Simulation summary

formula & symmetry & system & theory & result \\
\hline
BaSrNi2Rh4In8 & P2/m & on the lattice of BaSrIr2Rh4In8 & PBEsol & density of states within about 0.4 eV of the Fermi level 0.561 states/eV per atom \\
MnNi$_2$ intermetallic & C2/m & under uniaxial strain of +2.25% in the [010] direction & r2SCAN & density of states within about 0.4 eV of the Fermi level 1.002 states/eV per atom; largest spin moment on one atom 3.652 μB \\